We ran RPBE//rev-vdW-DF2 on the reaction SiH3I* → SiH3* + I* on Si-terminated Mo3Si(110) (remark: not checked against measurements) and found that its reaction energy for separately adsorbed reactants and products is -0.10 eV. When the reaction O-[C6H15Si]* + Ru(EtCp)2 → O-Ru(EtCp)* + [C6H15Si]EtCp (Ru(EtCp)2 = bis(ethylcyclopentadienyl)ruthenium) at a full inhibitor layer of butyl(dimethylamino)dimethylsilane (bound by SiMe2(nBu)(NMe2) + H* → SiC6H15* + C2H7N; 2.1 per nm²), less one molecule per cell, on amorphous SiO2 with 4.1 OH/nm² (A = 1.45 nm² per cell) is calculated with optB88-vdW//r²SCAN+rVV10 (remark: not checked against measurements; one patch of a glass that a learned potential made; the slab has a lower form), the ΔE, separated reactants → adsorbed products is 1.89 eV and the reaction energy including product desorption, relative to the separated reactants is 3.39 eV. When the ligand transfer F* + AlCl(CH3)2 → CH3* + AlFCl(CH3), which hands CH3 to the added Al atom (originally bonded to 5 F; already with 2 CH3 in place of as many F) on α-AlF3(01-12) with one extra AlF3 formula unit (surface area of 1.92 nm² per cell) is calculated with ωB97M-V//r²SCAN+rVV10 (remark: not checked against measurements; other bonds change too), the reaction energy at infinite separation of both reactants and products is 0.13 eV, the energy of the adsorbed product state with respect to the separated reactants is -1.69 eV and the desorption energy of the volatile product is 1.82 eV. When the reaction CH3CC* → CH2CC* + H* on Si-terminated C49-TiSi2(021) (axes a < c < b) is calculated with optB88-vdW//rev-vdW-DF2 (remark: not checked against measurements), the reaction energy for separately adsorbed reactants and products is 0.23 eV. When the reaction CH2CH2OH* → CH2CHOH* + H* on Rh(111) is calculated with RPBE//rev-vdW-DF2 (remark: not checked against measurements), the reaction energy for separately adsorbed reactants and products is -0.11 eV. When the reaction CH3C(CH2)CHC(CH2)CH2* + O* → CH3C(CH)CHC(CH2)CH2* + OH* on Ru(10-15) is calculated with r²SCAN+rVV10//rev-vdW-DF2 (remark: not checked against measurements), the reaction energy for separately adsorbed reactants and products is 0.59 eV. When Ta(HBr)(NH)Br2* → Ta(NH)Br2* + HBr* on the N-terminated ε-TaN(10-11) surface is calculated with optB88-vdW//rev-vdW-DF2 (remark: this method puts whole depositions too far uphill), the reaction energy for separately adsorbed reactants and products is -0.60 eV. We ran HSE06-D3(BJ)//r²SCAN+rVV10 on the etch step (*Si)2(*SiH)SiF + H2O2(g) → (*Si)2SiF(OH) + *SiH(OH) (H2O2 breaking the Si-Si dimer bond) on Si(100)-(2×1):H with one H on each dimer atom (surface area of 1.18 nm² per cell) (remark: not checked against measurements; other bonds change too) and found that its reaction energy relative to the separated reactants is -5.11 eV. When the reaction Ge-H* + SiH2Cl2 → Ge-Cl* + SiH3Cl on Ge(100)-(2×1):H with one H per dimer atom (A = 1.28 nm² per cell) is calculated with ωB97M-V//r²SCAN+rVV10 (remark: not checked against measurements), the ΔE, separated reactants → adsorbed products is -0.16 eV, the reaction energy including product desorption, relative to the separated reactants is 0.18 eV and the E_des of the gaseous product is 0.34 eV. We ran RPBE//r²SCAN+rVV10 on the reaction Cl* + H* → HCl(g) (recombinative desorption) at the two atoms of one dimer (Ge-Cl and Si-H) on otherwise clean Ge(001)-2×1 (2.56 nm² cell) (remark: not checked against measurements) and found that its ΔE_rxn (separated products) is 1.65 eV, its ΔE_r to the adsorbed product state, prior to desorption is 1.79 eV and its desorption energy of the gas-phase product is -0.15 eV. When SiCl3I_ad → SiCl2I_ad + Cl_ad on δ-Ni2Si (100) (Ni-terminated, axes b < a < c) is calculated with RPBE//rev-vdW-DF2 (remark: not checked against measurements; a bond is so stretched that an adsorbate may be little more than its pieces), the reaction energy for separately adsorbed reactants and products is -1.16 eV. We ran optB88-vdW//rev-vdW-DF2 on SiH2Cl2* → SiHCl2* + H* on the Si-terminated CoSi2(111) surface (remark: not checked against measurements) and found that its reaction energy for separately adsorbed reactants and products is -0.88 eV. We ran RPBE//r²SCAN+rVV10 on the etch step *TiCl + *Cl → TiCl2(g) (the Ti is an adatom, and takes Cl from the terrace) on Ti(0001) with a terrace Cl coverage of 5.1 nm⁻² (surface area of 1.19 nm² per cell) (remark: not checked against measurements; its electronic state is in doubt; r2SCAN+rVV10's magnetism here may be an artefact) and found that its reaction energy with the products still adsorbed is -0.17 eV and its reaction energy to the most stable adsorbed product state found is -0.27 eV. When the reaction WF6 → WF5* + F* (dissociative adsorption) on clean Mo(110) (A = 1.12 nm² per surface cell) is calculated with RPBE//r²SCAN+rVV10 (remark: not checked against measurements; other bonds change too), the reaction energy from separated reactants to product is -1.79 eV. When the formation of NH* and H* from NH2* on the Mo/N-terminated β-Mo2N(001) slab is calculated with r²SCAN+rVV10//rev-vdW-DF2 (remark: not checked against measurements), the reaction energy for separately adsorbed reactants and products is -0.14 eV. We ran r²SCAN+rVV10 on the reaction Si-N + HF → Si-F + H-N of one molecule with one Si-N bond in hydrogenated amorphous silicon carbonitride (SiCN:H) with 39% H (modelled as Si36N22C28H54) (at one 1.72 Å bond picked as typical, with the attacked Si bonded to 3 N and 1 C, and the leaving N to 1 H and 2 Si at angles of 118° and 128° to the bond) (remark: this method missed its lab check on reaction energies; the glass is a bond-switching model) and found that its net reaction energy E_rxn (reference: molecule in vacuum and empty glass matrix, negative values favorable) is -0.47 eV. We ran optB88-vdW//r²SCAN+rVV10 on the reaction O-H* + MoCl5 → O-MoCl4* + HCl at a full inhibitor layer of ethanol (bound by EtOH + OH* → C2H5O* + H2O; 5.9 per nm²) on amorphous HfO2 with 6.7 OH/nm² (A = 1.19 nm² per cell) (remark: not checked against measurements; one patch of a glass that a learned potential made) and found that its reaction energy including product desorption, relative to the separated reactants is -0.46 eV. We ran rev-vdW-DF2 on cleavage of oxygen from surface-bound WOI3, with WI3 and O both staying adsorbed, on tetragonal WSi2(112) terminated by silicon (remark: this method puts whole depositions too far uphill; the surface itself rearranges) and found that its reaction energy for separately adsorbed reactants and products is -0.92 eV. When the reaction ScCp2Cl* → ScCpCl* + (Cp)* on Al/Sc-terminated Al3Sc(111) is calculated with r²SCAN+rVV10//rev-vdW-DF2 (remark: this method puts whole depositions too far uphill), the reaction energy for separately adsorbed reactants and products is -0.80 eV. We ran optB88-vdW//rev-vdW-DF2 on the reaction acac* + O* → CH3C(O)CHC(CH2)O* + OH* on Cu(111) (acac: acetylacetonate) (remark: not checked against measurements) and found that its reaction energy for separately adsorbed reactants and products is -0.01 eV. We ran optB88-vdW//rev-vdW-DF2 on SiFN(CH3)2* → N(CH3)2* + SiF* on Si-terminated PtSi(011) (b < a < c) (remark: not checked against measurements) and found that its reaction energy for separately adsorbed reactants and products is 0.05 eV. We ran RPBE//rev-vdW-DF2 on Ir(CH2CHCH2)(CO)3* → Ir(CH2CHCH)(CO)3* + H* on Al/Ir-terminated IrAl(110) (remark: this method puts whole depositions too far uphill) and found that its reaction energy for separately adsorbed reactants and products is 0.10 eV. When the RuF5 + AlCl2 → RuF4 + AlCl2F reaction with all species adsorbed on Al-terminated RuAl(100) is calculated with optB88-vdW//rev-vdW-DF2 (remark: this method puts whole depositions too far uphill), the reaction energy for separately adsorbed reactants and products is -2.68 eV. We ran optB88-vdW//r²SCAN+rVV10 on the reaction MoCl5 → MoCl4* + Cl* at a full inhibitor layer of bis(dimethylamino)dimethylsilane (bound by SiMe2(NMe2)2 + H* → SiC4H12N* + C2H7N; 2.0 per nm²) on amorphous TiO2 with 4.1 OH/nm² (A = 1.46 nm² per cell) (remark: not checked against measurements; in the adsorbed product the ligand only bridges to the surface; one patch of a glass that a learned potential made) and found that its ΔE, separated reactants → adsorbed products is -0.83 eV. We ran r²SCAN+rVV10//rev-vdW-DF2 on the elementary step CHCCHCHCHC* + * → CCHCHCHC* + CH* on Ir(111) (remark: not checked against measurements) and found that its reaction energy for separately adsorbed reactants and products is -0.56 eV. We ran r²SCAN on r²SCAN+rVV10 geometries on the reaction Al-O + NH3 → Al-NH2 + H-O of one molecule with one Al-O bond in vitreous Zr2Al2O7 (average of 3 typical bonds) (remark: the same calculation in r2SCAN+rVV10 missed its lab check on reaction energies; a learned potential made the glass; the search is unsure in glasses with a metal; at some sites the attacked bond doesn't fully break; at some sites it includes a lasting rearrangement of the glass) and found that its net reaction energy E_rxn (reference: molecule in vacuum and empty glass matrix, negative values favorable) is 1.81 eV. We ran ωB97M-V//r²SCAN+rVV10 on the reaction Mo(CO)6 → Mo(CO)5* + CO at a full inhibitor layer of butylamine (bound by BuNH2 + OH* → C4H10N* + H2O; 3.6 per nm²) on amorphous Al2O3 with 7.2 OH per nm² (1.11 nm² cell) (remark: not checked against measurements; one patch of a glass that a learned potential made; the separated products may be too high; the slab has a lower form) and found that its reaction energy including product desorption, relative to the separated reactants is 0.54 eV. When the reaction Al(N(CH3)2)(hfac)* → Al(hfac)* + N(CH3)2* on Al-terminated θ-CuAl2(001) (hfac: hexafluoroacetylacetonate) is calculated with optB88-vdW//rev-vdW-DF2 (remark: this method puts whole depositions too far uphill), the reaction energy for separately adsorbed reactants and products is 1.03 eV. We ran r²SCAN+rVV10//rev-vdW-DF2 on the elementary step CH3CH* + * → CH3* + CH* on Co(0001) (remark: not checked against measurements) and found that its reaction energy for separately adsorbed reactants and products is -0.08 eV. We ran RPBE//rev-vdW-DF2 on SiHCl3(ad) → SiCl3(ad) + H(ad) on Co/Si-terminated CoSi(100) precovered with 7.7 × 10¹⁴ O atoms/cm² (in-plane cell area 1.17 nm²) (remark: not checked against measurements; the surface itself rearranges; the layer rearranges into a lower form than its reference; an adsorbed state may be short-lived; it may split as it lands; the layer has a lower arrangement that the search missed) and found that its reaction energy for separately adsorbed reactants and products is -1.08 eV. When the reaction CH3CH(CH3)NCCH3* → CH3CH(CH3)NCCH2* + H* on Al/Ni-terminated NiAl(110) is calculated with rev-vdW-DF2 (remark: not checked against measurements), the reaction energy for separately adsorbed reactants and products is 0.32 eV. We ran rev-vdW-DF2//r²SCAN+rVV10 on the reaction NH2* + HexSH → C6H13S* + NH3 (HexSH = hexanethiol) on amorphous Si3N4 surface with 4.3 NH2 nm⁻² and 4.3 NH nm⁻² (A = 1.16 nm² per cell) (remark: not checked against measurements; its edge-sharing tetrahedra may be unusually reactive; one patch of a glass that a learned potential made; the gaseous product is hardly bound there; the slab has a lower form) and found that its ΔE, separated reactants → adsorbed products is -0.13 eV.